## Hf–O bond cleavage in the hafnium silicate cluster model HfF3–OSi(OH)3 by HF with H3O⁺ in aqueous solution, 3 further explicit waters, etchant at 1 mol/L, its parts already together, a second alternative to the lowest path found, a path on which the metal first binds the new group
r2SCAN-D4/SMD//B3LYP-D4 results
remark: this method missed its lab check; the metal has fewer neighbors than in many solids, so may react far more easily than its film; the metal may hold too few waters; ωB97M-V's barriers on metals are below measured ones; forms with a further bridge, which can be much lower, were left out
free energy of activation ΔG_act (25 °C, max. rise from reactants or any prior minimum): 33.4 kJ/mol

## Be-doped tetragonal (P42/nmc) ZrO2 with Be on 3.12% of cation sites and compensating vacancies on 1.56% of O sites, epitaxially strained to the (111) plane of the polar phase at +2% biaxial strain, in its own lowest-energy orientation, single Zr31BeO63 SQS
HSE06 on r2SCAN+rVV10 geometries results
remark: not checked against measurements; the tetragonal cell is distorted, and is tetragonal only on average
highest occupied level relative to that of the polar Pca2_1 film, aligned at the anions: -0.13 eV
ΔEC relative to the polar Pca21 film (aligned at the anions): 0.13 eV

## aqueous Mo-O scission with HF2⁻ as the etching species (MoO2(OH)-OMoO2OH cluster for MoO3), microsolvated with 1 extra explicit H₂O, c(etchant) = 1 mol L⁻¹, new group adds to the metal first
PBE0-D3(BJ)/SMD//B3LYP-D4 results
remark: this method missed its lab check; the metal has fewer neighbors than in many solids, so may react far more easily than its film; the metal may hold too few waters; with so few waters the barrier may be far off; ωB97M-V's barriers on metals are below measured ones; forms with a further bridge, which can be much lower, were left out
free energy of activation ΔG_act (25 °C, max. rise from reactants or any prior minimum): 26.5 kJ/mol
log10 of the Eyring rate constant per bond (s⁻¹) at 25 °C and 1 M etchant: 8.2

## pristine Cu(100), ordered monolayer of the alcohol C4H10O (R-OH → RO* + ½ H2, R = butyl), areal density 5.26 nm⁻², 2-molecule supercell
r2SCAN+rVV10 on rev-vdW-DF2 geometries results
remark: not checked against measurements
monolayer formation energy per molecule from the uncoated substrate and the vapor (negative values favorable): -0.91 eV
substrate work function before coating: 4.67 eV

## α-cristobalite SiO2(101) with 4.9 single silanols per nm², loss peak (mostly the O-H stretch of hydrogen-bonded OH bonded to La and Si; the lower in wavenumber of 2 such) in the infrared difference spectrum (after less before, reacting groups only, field normal to the surface, 20 cm-1 line width) of the step La-O-H* + Hf(NMe2)4 → La-O-Hf(NMe2)3* + HNMe2 (earlier: LaCp3 binds at O-H and loses Cp as CpH, then H2O replaces the grafted group's Cp with OH, releasing CpH (twice)), 1.6 nm² cell
r2SCAN+rVV10 results
remark: not checked against measurements; other bonds also changed, which the equation doesn't show; the product may have lower forms
infrared (IR) absorption intensity lost per simulation cell, as for one line of the same height: 340 km/mol

## a-Si3N4 with F and NH (rearranged structure), one impact of a neutral 50 eV Ar atom, incident at 75° from the normal, on a line that passes 1.95 Å from F 0.4 Å below the top and 1.99 Å from H 0.7 Å above the top, slab at 0 K, at the moment of the greatest force on the projectile
r2SCAN molecular dynamics results
remark: one trajectory, not a mean; a learned potential made the glass
force acting on the projectile: 21.4 eV/Å
instantaneous distance of the projectile from the nearest fluorine atom: 1.64 Å
depth of the projectile relative to the highest host atom (positive below, negative above): -0.79 Å
kinetic energy (KE) of the impinging particle: 40.39 eV

## Nb interstitial in a-W2C, initial guess: largest voids, structure relaxed, mean across sites
DFT-r2SCAN results
remark: this method missed its lab check; a learned potential made the glass; some hops end in hardly any well; an estimate, as the glass settled further at some sites; single hops understate the barrier to diffusion
E_sol at the saddle point of the easiest hop, referenced to bulk Nb: 2.96 eV

## wurtzite GaN (space group P63mc), Tc on Ga's site, charge +1, spin 1/2, about Cs symmetry, nucleus: Tc with 4 N at 1.92 to 2.01 Å, part of the defect and with the most spin
DD-PBE0 on HSE06 geometries results
N↑ − N↓ in the atom's Voronoi cell: 0.773 electrons

## monoclinic gallium oxide, Si at the O position (Si_O), at the 4i position with 3 Ga nearest neighbours at 1.87 Å on average
r2SCAN with HSE06 band edges results
remark: an unsure finite-size correction; the host's gap may be too narrow; the carriers probably lie mostly on the host's atoms
(+4/+6) CTL above the VBM: 2.10 eV
(+4/+6) CTL below the CBM: 2.10 eV

## Nb substituting for one Al atom in the top layer of Al/Co-terminated CoAl(110)
BEEF-vdW on rescaled rev-vdW-DF2 geometries results
remark: the same calculation in rev-vdW-DF2 missed its lab check on pure metals
substitution energy E_sub (Nb on the Al site, elemental solid reference states): 0.69 eV
energy change on moving the impurity to this site from an equivalent site 4.1 Å below the surface: -0.30 eV

## w-Al0.67Sc0.33N(0001) capacitor with IrO2-terminated SrIrO3(001) electrodes under short-circuit boundary conditions, 8 cation planes thick, ordered alloy with zigzag chains of the rarer cation, cubic perovskite SrIrO3 strained to fit the film, single domain, polarity named as it started, at the interface that the polarization points toward
r2SCAN+rVV10 results
remark: not checked against measurements; the electrode is strained by up to 5.1%; the film didn't stay uniform, so its phase and any polarization are only the starting ones; an electrode reconstructed; an interface reacted
N_contacts/A for N(film)–Ir(electrode): 6.0 per nm²
minimum d(N–Ir) across the interface (film N, electrode Ir): 2.23 Å
average N(film)–Ir(electrode) contact distance: 2.35 Å
N_contacts/A for Al(film)–Ir(electrode): 12.1 per nm²
minimum d(Al–Ir) across the interface (film Al, electrode Ir): 2.48 Å
average Al(film)–Ir(electrode) contact distance: 2.76 Å

## Si3H8 adsorbed on Co/Si-terminated CoSi(100) precovered with 1.3 iPr-amd per nm², 1.56 nm² cell, iPr-amd: N,N'-diisopropylacetamidinate
rev-vdW-DF2 results
remark: an adsorbate has partly split; an adsorbed state may be short-lived; it may split as it lands
shortest Si–Co bond length between adsorbate and surface: 2.27 Å
shortest H–Co bond length between adsorbate and surface: 1.51 Å
shortest Si-Si bond length at the adsorbate/surface interface: 2.41 Å
maximum Si–H bond distance in the adsorbate: 1.87 Å
longest Si-Si bond length in the adsorbate: 2.71 Å